Calculated properties

With DFT (PBEsol), we obtain for PbZn2Se3 (space group Immm) (on the lattice of HgZn2Se3) a mean nearest-neighbor separation of 2.607 angstrom and an avg. NN distance at the Pb site (6 neighbors) of 2.837 angstrom.
With DFT (PBEsol), we obtain for PtCoNi2B2 (space group Fmm2) (on the lattice of MnCoNi2B2) a mean nearest-neighbor separation of 2.092 angstrom and an avg. NN distance at the Pt site (15 neighbors) of 2.455 angstrom.
With DFT (PBEsol), we obtain for Ti3NiSi8 (space group Cmmm, No. 65) (in the Co3NiSi8 lattice) a mean nearest-neighbor separation of 2.224 angstrom and an avg. NN distance at the Ti site (8 neighbors) of 2.346 angstrom.
Calculations on Nb3W3C2N4 (space group Cm) (+2.25% biaxial strain in the (001) plane, other dimensions held) with DFT (r2SCAN) yield a mean nearest-neighbor separation of 2.193 angstrom, a shortest bond length from N to its first coordination sphere of 2.186 angstrom and a longest N bond length in the first coordination shell of 2.301 angstrom.